{"compound": "the gas-phase reaction HfCl3(OSiH3) → HfCl2(OSiH3) + Cl", "method": "PBE0-D3(BJ)", "Hf-Cl distance to the leaving ligand in the reactant [Å]": 2.319, "total Wiberg-Mayer bond order to the leaving ligand": 1.03, "relaxed force constant of the bond that breaks [N/m]": 250, "Bader charge on the leaving ligand in the reactant [e]": -0.63, "electronic dissociation energy to unrelaxed fragments [kJ/mol]": 536}
{"compound": "gas-phase reaction HfCl3(Me-amd) → HfCl2(Me-amd) + Cl", "system": "Me-amd: N,N'-dimethylacetamidinato", "method": "PBE0-D3(BJ)", "Hf-Cl distance to the leaving ligand in the reactant [Å]": 2.366, "total Wiberg-Mayer bond order to the leaving ligand": 0.92, "relaxed force constant of the bond that breaks [N/m]": 204, "Bader charge on the leaving ligand in the reactant [e]": -0.67, "electronic dissociation energy to unrelaxed fragments [kJ/mol]": 545}